Simulation summary

| Crystal | Symmetry | Case | Method | Density of states within about 0.4 eV of the Fermi level [states/eV per atom] |
|---|---|---|---|---|
| trigonal C3Si2Ta | P3m1, #156 | neutral missing Ta atom (VTa) (site 1 of 2), 48-atom cell | r²SCAN | 0.162 |
| trigonal S2Se2TaW | P3m1, #156 | - | vdW-DF-C09 | 0.352 |
| hexagonal NbSe8W3 | P-6m2, #187 | - | r²SCAN+rVV10 | 0.228 |
| CNb2S MAX phase | - | - | PBE | 0.434 |
| In3GaN3As | Pm | Cd substituting for In (next to 3 N), 16.7% Cd | LDA | 0.101 |
| orthorhombic ScSi2Yb | Amm2, #38 | under +0.75% of biaxial strain in the (100) plane (on the ordered crystal's own axes) | r²SCAN | 0.518 |
| monoclinic Al3MoTi4 | Cm, #8 | Nb incorporated on the Ti sublattice (NbTi) (next to 6 Al and 8 Ti), under -3% of biaxial strain in the (100) plane (on the ordered crystal's own axes), 12.5% Nb | RPBE | 0.887 |
| C15 Mo2Zr | - | Hf incorporated on the Zr sublattice (HfZr), 1 in 8 | r²SCAN | 0.558 |